{"compound": "[TaO(OH)3(H2O)2](aq) + C6H9NO6 ⇌ [Ta(C6H6NO6)(OH)2(H2O)](aq) + 3 H2O", "system": "ligand, in any protonation state: nitrilotriacetate", "method": "PBE0-D3(BJ)/SMD//B3LYP-D4 with no outer waters", "remark": "not checked against measurements, and ωB97M-V/SMD's mean absolute error on binding constants is 9.3 log units", "logarithm of the equilibrium constant (log_10 K) at 25 °C": 16.7}
{"compound": "conversion of [RuO(OH)4] to [RuO2(H2PO4)(OH)(H2O)] in water with uptake of H3PO4 and release of H2O", "system": "ligand, in any protonation state: phosphate", "method": "DLPNO-CCSD(T)/CBS//B3LYP-D4 plus ωB97M-V/SMD solvation with no outer waters", "remark": "not checked against measurements, and ωB97M-V/SMD's mean absolute error on binding constants is 9.3 log units; a closed shell was kept, though an open one is lower", "logarithm of the equilibrium constant (log_10 K) at 25 °C": 4.1}
{"compound": "the aqueous equilibrium [TaO(OH)4(H2O)]⁻ + C9H7NO ⇌ [TaO(C9H6NO)(OH)3]⁻ + 2 H2O", "system": "ligand, in any protonation state: 8-hydroxyquinolinate", "method": "ωB97M-V/C-PCM//B3LYP-D4 with no outer waters", "remark": "not checked against measurements, and ωB97M-V/SMD's mean absolute error on binding constants is 9.3 log units", "logarithm of the equilibrium constant (log_10 K) at 25 °C": 8.1}
{"compound": "[SiO2(OH)2]²⁻ + C7H6O3 ⇌ [SiO(C7H4O3)(OH)2]²⁻ + H2O in water", "system": "ligand, in any protonation state: salicylate", "method": "DLPNO-CCSD(T)/CBS//B3LYP-D4 plus ωB97M-V/SMD solvation with no outer waters", "remark": "not checked against measurements, and ωB97M-V/SMD's mean absolute error on binding constants is 9.3 log units", "logarithm of the equilibrium constant (log_10 K) at 25 °C": 13.6}
{"compound": "conversion of [Ge(OH)5]⁻ by C2H4O3 into [Ge(C2H2O3)(OH)3]⁻ plus 2 H2O in aqueous solution", "system": "ligand, in any protonation state: glycolate", "method": "ωB97M-V/SMD//B3LYP-D4 with 12 explicit outer waters plus a DLPNO-CCSD(T) correction found without them", "remark": "not checked against measurements, and ωB97M-V/SMD's mean absolute error on binding constants is 2.5 log units", "logarithm of the equilibrium constant (log_10 K) at 25 °C": 11.1}
{"compound": "[Si(C3H2O4)(OH)4]²⁻(aq) + C3H4O4(aq) ⇌ [Si(C3H2O4)2(OH)2]²⁻(aq) + 2 H2O", "system": "ligand, in any protonation state: malonate", "method": "ωB97M-V/SMD//B3LYP-D4 with 12 explicit outer waters", "remark": "not checked against measurements, and ωB97M-V/SMD's mean absolute error on binding constants is 2.5 log units; a species often fell apart among outer waters", "logarithm of the equilibrium constant (log_10 K) at 25 °C": 7.8, "standard Gibbs energy of reaction (ΔrG°) at 25 °C [kJ mol⁻¹]": -44.7}
{"compound": "the aqueous equilibrium [MoO3(OH)]⁻ + C7H6O3 ⇌ [MoO2(C7H4O3)(OH)(H2O)]⁻", "system": "ligand, in any protonation state: salicylate", "method": "ωB97M-V/C-PCM//B3LYP-D4 with no outer waters", "remark": "not checked against measurements, and ωB97M-V/SMD's mean absolute error on binding constants is 9.3 log units", "logarithm of the equilibrium constant (log_10 K) at 25 °C": -0.3}
{"compound": "[WO(OH)3(H2O)2](aq) + C6H6O2 ⇌ [WO(C6H4O2)(OH)(H2O)2](aq) + 2 H2O", "system": "ligand, in any protonation state: catecholate", "method": "ωB97M-V/SMD//B3LYP-D4 with 12 explicit outer waters", "remark": "not checked against measurements, and ωB97M-V/SMD's mean absolute error on binding constants is 2.5 log units", "logarithm of the equilibrium constant (log_10 K) at 25 °C": 5.0, "standard Gibbs energy of reaction (ΔrG°) at 25 °C [kJ mol⁻¹]": -28.7}
{"compound": "aqueous equilibrium [MoO3(HPO4)]²⁻ + H3PO4 + H2O ⇌ [MoO2(HPO4)(H2PO4)(OH)(H2O)]²⁻", "system": "ligand, in any protonation state: phosphate", "method": "ωB97M-V/C-PCM//B3LYP-D4 with no outer waters", "remark": "not checked against measurements, and ωB97M-V/SMD's mean absolute error on binding constants is 9.3 log units", "logarithm of the equilibrium constant (log_10 K) at 25 °C": 7.2}
{"compound": "the aqueous equilibrium [Zr(OH)4(H2O)2] + C8H6O4 ⇌ [Zr(C8H4O4)(OH)2(H2O)3] + H2O", "system": "ligand, in any protonation state: phthalate", "method": "ωB97M-V/SMD//B3LYP-D4 with no outer waters", "remark": "not checked against measurements, and ωB97M-V/SMD's mean absolute error on binding constants is 9.3 log units", "logarithm of the equilibrium constant (log_10 K) at 25 °C": 7.9, "standard Gibbs energy of reaction (ΔrG°) at 25 °C [kJ mol⁻¹]": -45.3}
{"compound": "aqueous conversion of [WO3(H2SiO4)(H2O)]²⁻ to [WO2(H2SiO4)(H3SiO4)(OH)(H2O)]²⁻ by uptake of one neutral H4SiO4 molecule", "system": "ligand, in any protonation state: silicate", "method": "ωB97M-V/SMD//B3LYP-D4 with 12 explicit outer waters", "remark": "not checked against measurements, and ωB97M-V/SMD's mean absolute error on binding constants is 2.5 log units", "logarithm of the equilibrium constant (log_10 K) at 25 °C": 3.9, "standard Gibbs energy of reaction (ΔrG°) at 25 °C [kJ mol⁻¹]": -22.4}
{"compound": "conversion of [TeO(OH)5]⁻ by C4H6O6 into [Te(C4H3O6)(OH)4]⁻ plus 2 H2O in aqueous solution", "system": "ligand, in any protonation state: L-tartrate", "method": "r2SCAN-D4/SMD//B3LYP-D4 with 12 explicit outer waters", "remark": "not checked against measurements, and ωB97M-V/SMD's mean absolute error on binding constants is 2.5 log units", "logarithm of the equilibrium constant (log_10 K) at 25 °C": 5.2}